Formula & Space group & Functional & Volume per atom [Å3/atom] \\
\hline
GeNbRu4Zn2 & P4/mmm & AM05 & 13.7 \\